PET-OMAD-S (machine-learned potential) predicts that In$_4$Sc$_5$Ge (space group P4/mmm) has a C$_{44}$ of 44.12 GPa, an isotropic Poisson ratio (VRH) of 0.276, a polycrystalline P-wave velocity of 4.492 km/s, a polycrystalline shear wave velocity of 2.500 km/s and a Debye temperature derived from elastic moduli of 301.3 K.
DFT-HSE06 predicts that K$_2$TeI$_2$Br$_2$ (space group Amm2) has a mass density of 3.466 g/cm3, an average nearest-neighbor distance ⟨d$_{NN}$⟩ of 3.050 Å, a lattice constant a of 9.002 Å, a cell length b of 11.54 Å and a unit-cell parameter c of 11.43 Å.
PBEsol+DMFT predicts that CoNbSe$_2$ (space group P-4m2) (+2.4% biaxial strain in the (001) plane) has a computed VBM–CBM gap of 0.00 eV.
LAK gives Pd$_3$HfSi$_5$ (space group Imm2) an electronic density of states near the Fermi level (within about 0.2 eV) of 0.283 states/eV per atom.
DFT-HSE06 gives NiHfC$_2$ (space group P4/nmm) a volume of 10.0 Å3/atom.
rSCAN gives Al$_2$WTi$_2$ (space group C2/m) (+1.2% biaxial strain in the (001) plane) an electronic density of states near the Fermi level (within about 0.2 eV) of 0.695 states/eV per atom.
EAM (force field) predicts that Ni$_3$PtCo$_4$ (space group C2/m) has a volume of 11.4 Å3/atom.
r2SCAN+rVV10 gives Ni$_9$PtFe$_2$ (space group P4/mmm) an electronic density of states near the Fermi level (within about 0.4 eV) of 0.833 states/eV per atom, a spin polarization ratio near the Fermi energy of -59.96 % and a highest spin magnetic moment among all atomic sites of 3.106 Bohr magnetons.